Calculated properties

Ge₂SbS₂I₃ (space group Cmcm), at 1 GPa / HSE06@PBE / calculated band gap: 1.3 eV
tin dioxide (space group P4₂/nmc) / GW (G0W0 from PBE) / calculated band gap: 2.0 eV [experiment: SnO2 (phase not stated): band gap = 3.6 eV (macroscopic bulk)]
hexagonal yttrium orthoaluminate / GW (G0W0 from PBE) / calculated band gap: 5.6 eV
Mn3WO6 (space group R3) / GGA-PBEsol / calculated band gap: 0.6 eV